compound & space group & system & functional & remark & result \\
\hline
W4MoS6Te4 & Cm & sheet, 1 layer & HISS+SOC & doubtful & electron affinity χ 3.43 eV \\
trigonal Ir2RuSi2 & P-3m1 & - & optB88-vdW & - & N(E) within ~0.4 eV of EF 0.563 states/eV per atom \\
(1 1 0) orthorhombic AuPt3 surface & Pmmm & 6.9 Å film & HSE06 hybrid DFT & doubtful: it includes the strain energy of another functional's geometry & surface formation energy 1.41 J/m2 \\
tetragonal Ge7Si5Sn2 & I-4m2 & As incorporated on the Ge sublattice (site 1 of 4), 1 in 14 & HSE06 hybrid DFT & - & calculated widest DOS gap near the Fermi level EF 0.290 eV; calculated gap between the highest occupied and lowest unoccupied levels 0.000 eV \\
corundum-type Ti2O3 & R-3c & - & HSE06 hybrid DFT & - & N(E) within ~0.4 eV of EF 0.136 states/eV per atom \\
monoclinic HfSe4Te & C2/m & 2D sheet, 1 layer & HSE03+SOC & - & IP 5.82 eV \\
Ca3Pt7Zn2 & C2/m & Al substituting for Zn, 1 in 6 & r²SCAN+D3(BJ)-ATM & - & N(E) within ~0.4 eV of EF 0.458 states/eV per atom \\
orthorhombic Ge2O8SnTi & Immm & - & WC & doubtful: it includes the strain energy of another functional's geometry & alloy formation enthalpy from the Cmmm parent compounds SnGeO4 and TiGeO4 19.31 meV per atom \\
tetragonal BaLa4Mg & P4/mmm & - & r²SCAN+SOC & - & N(E) within ~0.4 eV of EF 1.327 states/eV per atom \\
hexagonal yttrium indate & P63cm & P incorporated on the O sublattice (site 3 of 4), 1 in 18 & r²SCAN+rVV10 & - & total spin magnetic moment of the cell 1 Bohr magnetons; max. atomic spin moment ms 0.431 Bohr magnetons \\
trigonal FeO6Pd2 & P-31m & 2D sheet, 2 layers & rVV10 & - & magnetization M 0.22 μB/atom \\
tetragonal Ba2BiNbO6 & I4/m & neutral antisite Nb on the Bi sublattice, 40-atom cell & optB86b-vdW & doubtful: the moment doesn't fit the electron count, so bands are partly filled on this k-mesh & total spin magnetic moment of the cell 1.778 Bohr magnetons; max. atomic spin moment ms 0.815 Bohr magnetons \\
Th2Ge & I4/mcm & (101) surface, 6.9 Å film & r2SCAN meta-GGA & - & work function 2.91 eV \\
hexagonal Cr6Ge5NbSn & P-6m2 & - & MACE-MPA-0 (machine-learned potential) & - & compression modulus 149 GPa \\
1T-HfTe2 & P-3m1 & Se substituting for Te, 1 in 18 & rVV10 & - & N(E) within ~0.4 eV of EF 0.267 states/eV per atom \\
BaLaS2F & P4/nmm & (100) surface, 6.3 Å film & PBEsol+D3(BJ) & - & calculated energy band gap 0.20 eV \\